First-principles data

HSE06-D3(BJ)//r2SCAN+rVV10 gives the reaction O-H* + (O)2Zr(C5H5)(NMe2)* → (O)3Zr(C5H5)* + HNMe2 (later ligand exchange; following O-H* + ZrCp(NMe2)3 → O-Zr(C5H5)(NMe2)2* + HNMe2 and then O-H* + O-Zr(C5H5)(NMe2)2* → (O)2Zr(C5H5)(NMe2)* + HNMe2; the grafted Zr is bonded to three O of the surface) on hydroxylated monoclinic HfO2(001), with 7.6 bridging OH per nm² (1.06 nm² cell) a lowest unoccupied level of the slab (after the step, with any gaseous product gone, relative to vacuum) of -2.14 eV. r2SCAN+rVV10 gives one Zn atom on a free-standing 1H-MoTe<sub>2</sub> monolayer with a top-bottom Te vacancy pair at the closest possible separation (remark: not checked against measurements; the path didn't fully converge; may not be converged; assumes that the spin changes freely; leaving the opening costs more; at its deepest site the atom has taken the place of one Mo, which it pushed off) a barrier to pass through the sheet from its deepest site of 0.75 eV. ωB97M-V/SMD//B3LYP-D4 gives the second transition state (TS2) on the pathway in which HF<sub>2</sub>⁻ attacks Zr(OH)<sub>2</sub>F-OZr(OH)<sub>3</sub> (a cluster representing ZrO<sub>2</sub>) in water and breaks its Zr–O bond (3 further explicit waters, etchant at 1 mol/L, a path on which the metal first binds the new group; at this point: Zr-F forms) a Zr-F Wiberg bond order (forming bond) of 0.09. LAK on r2SCAN geometries predicts that an In atom (bonded to 5 O; 3.50 Å from the defect) at an O vacancy holding one H (charge -1; as H on metal; the missing O was bonded to 4 In; nearest metals In at 1.9 Å, In at 1.9 Å, In at 2.2 Å, In at 2.7 Å and In at 3.9 Å) in amorphous mixed oxide of indium, gallium and zinc in the atomic proportions 4:1:1 (remark: such values missed their lab check, which had only other elements; a learned potential made the glass; it may ionize in a larger cell; metals trap two of the electrons, and in HSE06 such forms are almost never as stable as charge +1) has a quadrupole coupling C_Q of ¹¹⁵In of 251 MHz. LAK on r2SCAN geometries predicts that an O atom (bonded to 1 In and 2 Ga at 1.92 to 2.04 Å) in amorphous mixed oxide of indium, gallium and zinc in the atomic proportions 1:4:1 (defect-free, quenched sample 6) (remark: such values missed their lab check; a learned potential made the glass) has a quadrupole coupling C_Q of ¹⁷O of 3.90 MHz. r2SCAN-D4/SMD//B3LYP-D4 gives the aqueous Si-O bond cleavage by HF in the silylated oxide or low-k film cluster model SiH(CH<sub>3</sub>)<sub>2</sub>-OSiH<sub>3</sub> (3 further explicit waters, etchant at 1 mol/L, associative path) (remark: this method missed its lab check) a Gibbs energy of the reactant complex relative to the separated reactants (25 °C) of 25.9 kJ/mol, a Gibbs energy of the intermediate relative to the separated reactants (adduct, 25 °C) of 76.3 kJ/mol, a Gibbs energy of the second transition state relative to the separated reactants (Si-O breaks and 2 H transfers, 25 °C) of 77.1 kJ/mol and a Gibbs energy of the product complex relative to the separated reactants (25 °C) of 21.1 kJ/mol. r2SCAN on r2SCAN+rVV10 geometries predicts that a Cl atom (bonded to Mo, and to Ti of the surface; one of 3 alike) of intact adsorbed MoOCl4 on bare C54-phase TiSi<sub>2</sub>(001) (coverage 0.64 per nm²) (remark: the thin slab distorts; the surface is metastable, as it has a lower form; partly dissociated, with a bond stretched by over 18%; at best metastable, as a reacted form is lower) has a Bader charge of Cl (ground state) of -0.62 e, a Bader charge of Cl (with the core hole, counting its charge) of -0.04 e, an adsorbate's gain of Bader electrons with the core hole (which overstates the charge transfer) of 0.57 and a range of the initial-state Cl 2p3/2 shifts over the like atoms (highest less lowest) of 0.20 eV. harmonic transition-state theory on RPBE//rev-vdW-DF2 gives *CH<sub>3</sub>C(CH<sub>3</sub>)NCHCH<sub>2</sub> → *CH<sub>3</sub>C(CH<sub>3</sub>)NCHCH + *H on Ni<sub>2</sub>Al<sub>3</sub>(10-11) (Al-terminated) a log10 of the forward rate constant in s⁻¹ (200 °C) of 0.7, a log10 of the forward rate constant in s⁻¹ (300 °C) of 2.9, a log10 of the forward rate constant in s⁻¹ (400 °C) of 4.5, a log10 of the backward rate constant in s⁻¹ (300 °C, per site at unit coverages) of 4.2 and a log10 of the reaction probability per collision from the gas (300 °C) of -3.3. rev-vdW-DF2 gives the band of the symmetric N-C stretch of CH3 bonded to N (one mode per cell) at the reacting site after the step SiMe3(NMe2) → SiMe3* + NMe2* on bare monoclinic ZrO2(-111) (1.3 nm² cell) (remark: such values missed their lab check in r2SCAN+rVV10; the product may have lower forms) a harmonic wavenumber of 859 cm-1. DFT-r2SCAN gives MgZnO<sub>2</sub> in space group Pmc2₁ doped to 1.3×10²¹ cm⁻³ with Ce on the Mg sublattice (6.25% of sites) (ordered alloy, periodic array of neutral dopants, at the undoped r2SCAN lattice, site symmetry m) (remark: not checked against measurements) a mean nearest-neighbor distance of Ce of 2.239 Å, a shortest nearest-neighbor distance of Ce of 2.227 Å, a longest nearest-neighbor distance of Ce of 2.272 Å, a displacement of Ce from the lattice site of 0.07 Å, a magnetic moment per dopant of 1.02 μB and a mean nearest-neighbor distance of the replaced atom in the undoped host of 1.964 Å. DFT-HSE06 predicts that a near-interface Si vacancy with added H at HfO<sub>2</sub> on Si(001) (3.1 Å into the Si from interface 1, the upper (001) face of Si against HfO2) (remark: one site in one model; the passivant doesn't stay bonded at the defect; includes a wider rearrangement of the stack; its rebonding leaves an atom further out short of a bond; the defect moves or rebonds away from this site; its depth differs with its charge; this method missed its lab check) has a transition level above valence band of Si (+3/+2) of 0.59 eV. PBEsol on r2SCAN geometries gives iron diffusing by the vacancy mechanism in trimolybdenum silicide (Mo<sub>3</sub>Si) in Pm-3n, no. 223 (on Mo's site, paired with a vacancy of Mo) a magnetic moment of Fe (in the lowest state) of 0.77 μB. LC-ωPBE-D3(BJ)/SMD//B3LYP-D4 predicts that H<sub>2</sub>O<sub>2</sub>-mediated cleavage of the Ge–N bond in aqueous solution (O–O bond preserved, oxidised germanium nitride surface modelled as a GeF<sub>3</sub>-NH<sub>2</sub> cluster) (3 further explicit waters, etchant at 1 mol/L, associative path) (remark: this method missed its lab check) has a Gibbs energy of the fourth intermediate relative to the separated reactants (adduct, 25 °C) of -65.9 kJ/mol, a Gibbs energy of the fifth transition state relative to the separated reactants (Ge-N breaks and H transfer, 25 °C) of 21.0 kJ/mol and a Gibbs energy of the product complex relative to the separated reactants (25 °C) of -61.1 kJ/mol. HSE06 on r2SCAN geometries predicts that an O atom (bonded to 2 In, 1 Ga and 1 Zn; to 2 In, 1 Ga and 2 Zn without the defect; 3.42 Å from the defect) at interstitial H (charge -1; as H on metal; nearest metals Zn at 1.6 Å, In at 1.9 Å, Zn at 2.4 Å, Zn at 2.5 Å and Ga at 2.9 Å) in amorphous mixed oxide of indium, gallium and zinc in the atomic proportions 2:1:3 (remark: such values missed their lab check; a learned potential made the glass; usually not the lowest form at this charge) has a quadrupole coupling C_Q of ¹⁷O of 2.59 MHz. r2SCAN+rVV10 gives the etch step COF2(g) → COF (on 1 Ni and 1 O) + F (on 2 Ni), with the surface's Ni-O parted (COF2 breaking its C-F bond) on bare NiO(100) (1.38 nm² cell) (remark: not checked against measurements; no Hubbard U; the adsorbed state is a chemically bound adduct; the path starts from an adduct) an adsorption energy before reaction (negative if bound) of -1.15 eV. r2SCAN ΔSCF on HSE06 geometries gives an Al atom (bonded to 4 As at 2.44 to 2.47 Å; 3.2 Å from the defect's centre; 3.5 Å into the Al0.25Ga0.75As from the interface) at interstitial H (charge +1; 5.6 Å into the Al0.25Ga0.75As from the interface) in a stack of pseudomorphic Al<sub>0.25</sub>Ga<sub>0.75</sub>As/GaAs(001) (remark: atoms' shifts narrowly missed their lab check; one small model of the interface; the alloy is an ordered stand-in; the frozen core made Al's shifts 12% off in test molecules) a core-level Al 2p binding-energy shift (relative to the mean line inside the Al0.25Ga0.75As without the defect) of 0.29 eV.